{"compound": "amorphous InGaZnO4 (cooled at 270 K/ps)", "system": "O atom (neighbours Zn at 1.90 Å (which has 4 O), Zn at 2.00 Å (4 O), Zn at 2.02 Å (5 O), Zn at 2.10 Å (4 O); 2.6 Å from the defect) at interstitial H (charge -1; as H on metal; nearest metals Zn at 1.7 Å, Zn at 1.7 Å, Zn at 2.4 Å, Zn at 2.5 Å and Zn at 3.0 Å)", "method": "LAK on r2SCAN geometries", "remark": "such values missed their lab check; a learned potential made the glass; usually not the lowest form at this charge", "C_Q(¹⁷O) [MHz]": 4.14, "asymmetry parameter η of the electric field gradient tensor": 0.37}